{"formula": "Hf16Ta4TlC16Sb8", "sg": "P-3m1, #164", "xc": "r2SCAN+rVV10", "B0 [GPa]": 76}
{"formula": "Pb2O3", "sg": "R3c, #161", "xc": "r2SCAN+rVV10", "B0 [GPa]": 103}
{"formula": "Zr3Ti3Pb2B", "sg": "P-62m, #189", "xc": "r²SCAN", "B0 [GPa]": 115}
{"formula": "Ru15RhSi16", "sg": "Fm-3m, #225", "xc": "r²SCAN", "B0 [GPa]": 278}